First-principles data

In3AsO4 (space group P63) by HSE06 -> compression modulus 12 GPa